DFT results

We ran scalar-relativistic ωB97M-V on the W + Hg system (two neutral atoms in free space) (lowest electronic state found, relative to the separate atoms) (remark: not checked against measurements) and found that its interaction energy at a separation of 1 Å is 328.2 eV and its interaction energy at a separation of 1.1 Å is 206.9 eV.

When an O atom (bonded to 2 In and 1 Ga; 2.89 Å from the defect) at an O vacancy holding two H (charge 0; as two H on metals; the missing O was bonded to 2 In, 1 Ga and 1 Zn; nearest metals Ga at 2.0 Å, In at 2.4 Å, Zn at 2.4 Å, In at 2.5 Å and In at 3.2 Å) in a-In–Ga–Zn–O with cation ratio In:Ga:Zn = 4:1:1 is calculated with LAK on r2SCAN geometries (remark: such values missed their lab check; a learned potential made the glass), the C_Q(¹⁷O) is 4.57 MHz.

When a freestanding (101)-oriented monoclinic HfO₂ (P21/c) thin film with a thickness of 3 cation layers (bare) is calculated with HSE06 on r2SCAN+rVV10 geometries (remark: not checked against measurements; the film left that phase as it relaxed, and what it became depends on the search), the slab energy in excess of the bulk crystal divided by the total area of both surfaces is 1.398 J/m², the energy with respect to the bulk monoclinic (P21/c) phase is 1187.3 meV per cation and the absolute vacuum-level difference between the two surfaces is 0.00 eV.

When HfCl4 adsorbed on a full inhibitor layer of diethyl disulfide (bound by Et2S2 → 2 C2H5S*; 2.7 per nm²) on bare W(110) (1.48 nm² cell, gas at 10 Pa) is calculated with transition-state theory on rev-vdW-DF2//r2SCAN+rVV10 (remark: not checked against measurements; with estimated vibrations), the log10 θ_mol,eq (fractional, non-reactive) at 250 °C is -9.3.

When F on O's site in amorphous In-Ga-Zn oxide (In:Ga:Zn = 2:1:3) (at an O site originally bonded to Ga at 1.78 Å, Zn at 1.88 Å, Zn at 1.97 Å) is calculated with DFT (r2SCAN) (remark: a learned potential made the glass; not checked against measurements; one site in one model; in a larger cell the conduction band may take its electrons), the E_CBM - E(+1/-1) is -0.87 eV.

We ran CCSD(T)//ωB97X-D3(BJ) on the gas-phase dissociative ionization e⁻ + Si(iBu)Cl2 → SiCl2⁺ + iBu + 2 e⁻ (remark: not checked against measurements) and found that its Eth (thermochemical, 0 K) is 11.56 eV.

We ran hybrid DFT (HSE06) on a titanium-for-magnesium substitution in magnesium oxide (in its lowest form at each charge) (remark: the supercell may bias an open shell's anisotropy; not checked against measurements) and found that its minimum dE_f/dε over defect orientations for biaxial tensile strain in the (001) plane, q = +1, EF at the VBM is -49 meV/%, its (dE_f/dε_∥)_max over orientations, (001) biaxial strain, tension positive, q = +1, EF = E_VBM is -19 meV/%, its dE_f/dε for uniaxial stress ∥ [110] (ε > 0 in tension, q = +1, EF = E_VBM, min. over orientations) is -23 meV/% and its strain coefficient of the formation energy (tension positive) for uniaxial loading along [110] with free lateral relaxation, most positive over orientations, charge +1, Fermi level at EV is -9 meV/%.

When orthorhombic Ca₂InN (Cmcm) (r2SCAN structure, axes a < c < b) is calculated with r2SCAN + spin-orbit coupling + Boltzmann transport with a constant mean free path (remark: not checked against measurements), the transverse orbital magnetoresistance Δρ/ρ at Bλ = 100 T nm (averaged over three axes) is 1.6 %, the transverse orbital magnetoresistance Δρ/ρ at Bλ = 1000 T nm (averaged over three axes) is 64 %, the orbital Δρ/ρ (B ∥ I, three-axis average, Bℓ = 100 T nm) is 0.32 % and the orbital Δρ/ρ (B ∥ I, three-axis average, Bℓ = 1000 T nm) is 13 %.

When a Ga atom (bonded to 4 O; 3.75 Å from the defect) at an O vacancy (charge +2; the missing O was bonded to 1 Ga and 2 Zn; nearest metals Zn at 2.3 Å, Ga at 2.3 Å, Ga at 3.0 Å, Zn at 3.2 Å and Ga at 3.8 Å) in low-density a-InGaZnO₄ (ρ = 5.53 g/cm³) is calculated with DFT (r2SCAN) (remark: not checked against measurements; a learned potential made the glass; includes a lasting rearrangement of the glass; without the cell's charged background, about 0.2 eV higher per unit of positive charge; with the core hole its sign may differ), the Ga 1s BE shift (initial state only) vs. mean Ga BE of the defect-free film is -0.32 eV and the initial-state Ga 1s core-level shift (CLS) from the same atom's binding energy in the pristine structure is 0.19 eV.

When a Ga atom (bonded to 5 O; 3.71 Å from the defect) at interstitial H (charge -1; as H on metal; nearest metals Ga at 1.5 Å, Ga at 3.0 Å, Ga at 3.1 Å, Ga at 3.1 Å and Ga at 3.2 Å) in a-Ga₂O₃ is calculated with DFT (r2SCAN) (remark: not checked against measurements; a learned potential made the glass; usually not the lowest form at this charge; without the cell's charged background, about 0.2 eV higher per unit of positive charge; with the core hole its sign may differ), the Ga 1s BE shift (initial state only) vs. mean Ga BE of the defect-free film is -0.42 eV and the initial-state Ga 1s core-level shift (CLS) from the same atom's binding energy in the pristine structure is -0.35 eV.

When the reaction Ni(Me-amd)2* → Ni(CH3NC(CH3)NCH2)(Me-amd)* + H* on Al/Ni-terminated NiAl(110) (Me-amd: N,N'-dimethylacetamidinate) is calculated with harmonic transition-state theory on RPBE//rev-vdW-DF2, the 200 °C forward rate constant, log10(k/s⁻¹) is -2.7, the 300 °C forward rate constant, log10(k/s⁻¹) is -0.1, the 400 °C forward rate constant, log10(k/s⁻¹) is 1.7, the log10 of the reverse rate constant in s⁻¹ at 300 °C, per site at unit coverages is 7.5 and the log10 of the reactive sticking coefficient at 300 °C is -13.7.

We ran rev-vdW-DF2 with HSE06 band edges on a zirconium-for-tin substitution in α-tin monoxide (with the pure elements as reservoirs) (remark: an unsure finite-size correction; not checked against measurements) and found that its formation energy with the Fermi level at midgap is -2.10 eV and its preferred defect charge q with the electron chemical potential at mid-gap is 1 e.

We ran HISS on a palladium-for-silicon substitution in zinc-blende Si₀.₅Ge₀.₅ (an ordered alloy, net spin 1 μB at charge -1 and 0 μB at charge -2) (remark: the spin is unsure; such values missed their lab check) and found that its vertical optical transition energy for electron ionization at q = -2 is 0.28 eV and its vertical emission energy for radiative capture of a hole by the defect in charge state -2 is 1.07 eV.

We ran B2GP-PLYP-D3(BJ)//ωB97X-D3(BJ) on the gas-phase dissociative electron attachment e⁻ + SnMe3(O2CH) → SnMe2(O2CH) + CH3⁻ (remark: not checked against measurements) and found that its Eth (thermochemical, 0 K) is 2.98 eV.

We ran PBEsol ΔSCF on r2SCAN+rVV10 geometries on an F atom (bonded to Al of the surface) of reacted XeF2 (split into Xe (with no bond to the surface) and 2 × F (on Al)) on am-Al₂O₃ with a surface F concentration of 7.2 at./nm² (coverage 0.90 per nm²) (remark: not checked against measurements; one small patch, and a learned potential made the glass; the surface is metastable, as it has a lower form; other products may be lower) and found that its EB(F 1s) − EB(F 1s, F bonded to Xe in XeF₂ gas) is -0.80 eV.

When an N vacancy near the interface of pseudomorphic Al₀.₂₅Ga₀.₇₅N on GaN(0001) (3.5 Å into the Al0.25Ga0.75N from interface 1, the Ga face, (0001), of GaN against Al0.25Ga0.75N, at a site bonded to 1 Al + 3 Ga) is calculated with hybrid DFT (HSE06) (remark: one site in one model; a metastable level; this method missed its lab check), the (+3/+2) charge transition level above the VBM of GaN is 0.72 eV, the thermodynamic transition level (+3/+2), energy below the conduction band edge of GaN is 2.49 eV, the (+3/+2) charge transition level above the VBM of Al₀.₂₅Ga₀.₇₅N is 0.90 eV, the thermodynamic transition level (+3/+2), energy below the conduction band edge of Al₀.₂₅Ga₀.₇₅N is 2.81 eV, the (+2/+1) charge transition level above the VBM of GaN is 0.50 eV and the thermodynamic transition level (+2/+1), energy below the conduction band edge of GaN is 2.71 eV.

When a random fcc Cu0.917Ag0.083 alloy is calculated with DFT (r2SCAN), the lattice parameter a is 3.629 Å, the mean d(Ag-Ag) is 2.698 Å, the mean Ag-Cu bond distance is 2.623 Å and the mean d(Cu-Cu) is 2.556 Å.

We ran r2SCAN+rVV10 on the reaction N-H* + SiMe3(NHSiMe3) → N-SiMe3* + SiMe3(NH2) (SiMe3(NHSiMe3) = hexamethyldisilazane) on a-Si₃N₄ surface bearing 4.3 NH₂ groups and 4.3 NH groups per nm² (1.16 nm² cell) (remark: one patch of a glass that a learned potential made; the slab has a lower form) and found that its qB(reacting H, TS) from Bader charge analysis is 0.50 e and its qB(reacting Si, TS) from Bader charge analysis is 2.98 e.

We ran HSE06-D3(BJ)//r2SCAN+rVV10 on the reaction O-H* + Ru(tmm)(CO)3 → O-Ru(CO)3(tmm·H)* (Ru(tmm)(CO)3 = tricarbonyl(trimethylenemethane)ruthenium) at a full inhibitor layer of butanethiol (bound by BuSH + OH* → C4H9S* + H2O; 2.7 per nm²), less one molecule per cell, on amorphous TiO₂ with 4.1 OH/nm² (1.46 nm² cell) (remark: not checked against measurements; one patch of a glass that a learned potential made) and found that its transition-state level, with the zero of energy at the separated reactants is 0.44 eV, its barrier height measured from the adsorbed state is 1.13 eV, its TS energy on the inhibited surface relative to that on the uninhibited surface, each at its best site is 0.22 eV and its energy of the adsorbed products relative to the separated reactants is -0.91 eV.

We ran HSE06 on r2SCAN+rVV10 geometries on monoclinic (P21/c) ZrO2 with Ge on 6.25% of the cation sites, with the dopants filling adjacent cation planes in turn, normal to the polar phase's c axis (stress-free, Zr30Ge2O64 cell) (remark: not checked against measurements) and found that its highest occupied electronic level measured from that of the polar Pca2_1 structure, with energies lined up at the anions is 0.00 eV and its conduction band minimum relative to that of the polar Pca21 phase (aligned at the anions) is -0.31 eV.

We ran r2SCAN+rVV10 on the reaction Si-CH3 + H2 → Si-H + CH4 of one molecule with one Si-CH3 bond in hydrogenated a-SiCN containing 39 atom % H (Si₃₆N₂₂C₂₈H₅₄ supercell) (at one 1.88 Å bond picked as typical, with the attacked Si bonded to 4 C, and the leaving C to 3 H and 1 Si at angles of 107°, 113° and 115° to the bond) (remark: barely checked against measurements; the glass is a bond-switching model; other bonds change too; probably about 0.2 eV too low, to judge by coupled cluster on molecules) and found that its energy of the activated complex relative to the free gas and the bare glass is 2.93 eV and its energy barrier relative to the most stable pre-reaction complex at the bond is 3.04 eV.

We ran DFT (r2SCAN) on a Zn atom (bonded to 4 O at 1.87 to 2.09 Å) in a-InZnO (In:Zn = 1:3) (defect-free, quenched sample 1) (remark: such values missed their lab check; a learned potential made the glass; the sign means little, as η is near 1) and found that its zinc-67 quadrupolar coupling C_Q is 20.9 MHz and its asymmetry parameter η of the electric field gradient tensor is 0.98.

When B on C's site in 4H-SiC (P63mc) (on the quasi-cubic site of C, net spin 1 μB at charge 0 and 0 μB at charge -1) is calculated with DFT (r2SCAN) (remark: such values missed their lab check), the full width at half maximum of the emission band at 0 K for electron capture at charge 0 is 0.39 eV.

We ran BEEF-vdW on rescaled rev-vdW-DF2 geometries on Ti substituting for one Co atom at a depth of 0.1 Å in Co/Si-terminated CoSi(100) (remark: the same calculation in rev-vdW-DF2 missed its lab check on pure metals) and found that its segregation energy ΔE_seg referenced to a like site 4.3 Å beneath the surface (negative values favour this site) is -1.07 eV.